{"formula": "Ag3NpCl7", "sg": "Cm", "xc": "DFT-HSE06", "calculated electronic band gap [eV]": 2.20}
{"formula": "Nb2SnTe4", "sg": "P2_1/c, no. 14", "xc": "r²SCAN+rVV10", "11 component of the elastic stiffness tensor in Voigt notation [GPa]": 132, "12 component of the elastic stiffness tensor in Voigt notation [GPa]": 35.7, "13 component of the elastic stiffness tensor in Voigt notation [GPa]": 10.1, "22 component of the elastic stiffness tensor in Voigt notation [GPa]": 141, "23 component of the elastic stiffness tensor in Voigt notation [GPa]": 11.9, "33 component of the elastic stiffness tensor in Voigt notation [GPa]": 33.0}
{"formula": "Bi4Pd2Ba3", "sg": "C2/m, no. 12", "xc": "r²SCAN+rVV10", "volume per atom [Å³/atom]": 33.4}
{"formula": "AuO", "sg": "P2_1/c, no. 14", "xc": "DFT-HSE06", "calculated min. direct gap [eV]": 1.17, "calculated Eg^SOC [eV]": 1.18, "calculated Eg^dir (with SOC) [eV]": 1.18}
{"formula": "La3Mg2Ga9", "sg": "Immm", "xc": "DFT-r2SCAN", "volume per atom [Å³/atom]": 21.0}
{"formula": "Al2MnPo4", "sg": "I-42m, no. 121", "xc": "r²SCAN+rVV10", "ΔE_hull [meV atom⁻¹]": 10, "atomization energy per atom [eV atom⁻¹]": 3.23, "density ρ [g/cm³]": 6.60, "E_form (SOC) [eV atom⁻¹]": -0.154}
{"formula": "Mn2CoBa3O9", "sg": "C2/m, no. 12", "xc": "r²SCAN + spin-orbit coupling", "orbital moment per Co atom for M ∥ [0.82 0 1] [μB]": 0.042, "orbital moment per Mn atom for M ∥ [0.82 0 1] [μB]": -0.017, "μ_orb of Co (spins ∥ b) [μB]": 0.037, "μ_orb of Mn (spins ∥ b) [μB]": -0.015}
{"formula": "Zn2OF2", "sg": "Ibam, no. 72", "xc": "DFT-r2SCAN", "electron effective mass along c [m0]": 0.34, "effective electron mass in the a direction [m0]": 0.35, "effective mass of electrons along the crystallographic b axis [m0]": 0.39}
{"formula": "MoLiF4", "sg": "P2_1/c, no. 14", "xc": "r²SCAN+U", "mh* (17° from a) [m0]": 8.2, "hole effective mass along b [m0]": 14, "hole effective mass at 17° from the normal to the ab plane [m0]": 19}
{"formula": "Cu2Ni2Ca3P4", "sg": "P-3m1, no. 164", "xc": "DFT-r2SCAN", "density of states at the Fermi energy [per eV per atom]": 0.32}
{"formula": "Ga2Zn5Y", "sg": "Immm, no. 71", "xc": "DFT-r2SCAN", "L* value": 81, "CIELAB a* (+ red, − green)": 1, "CIELAB b* (+ yellow, − blue)": -2, "C*ab": 2}
{"formula": "Zn3Pd12W", "sg": "P4/mmm, no. 123", "xc": "DFT-r2SCAN", "W 5d PDOS at EF (states/eV/W atom)": 0.61, "Pd 4d PDOS at EF (states/eV/Pd atom)": 0.69, "Zn 3d PDOS at EF (states/eV/Zn atom)": 0.012}
{"formula": "C13H13N3O4", "sg": "Pc, no. 7", "xc": "r²SCAN+rVV10 shifted to the HSE06 gap", "photon energy hν at the 1 per micron onset of direct absorption [eV]": 2.85, "calculated onset–gap separation (E_onset − E_gap) [eV]": 0.08, "photon energy hν at the 10 per micron onset of direct absorption [eV]": 3.95, "optical absorption coefficient for vertical transitions at a wavelength of 589 nm [per μm]": 0.00, "ideal solar cell efficiency η (thickness L = 0.5 μm, direct absorption) [%]": 2.6}
{"formula": "MoFeO4F", "sg": "P4/nmm, no. 129", "xc": "DFT-HSE06", "max abs(m) in Fe atomic spheres [μB]": 4.08}
{"formula": "PaZrN3", "sg": "C2/m", "xc": "DFT-r2SCAN", "Bader partial charge averaged over Pa sites [e]": 2.54, "Bader partial charge averaged over Zr sites [e]": 2.36, "Bader partial charge averaged over N sites [e]": -1.64}
{"formula": "CuIrTiHf", "sg": "F-43m, no. 216", "xc": "DFT-r2SCAN", "reflectivity for light of wavelength 450 nm [%]": 29, "reflectivity for light of wavelength 550 nm [%]": 36, "reflectivity for light of wavelength 633 nm [%]": 57, "reflectivity for light of wavelength 650 nm [%]": 57}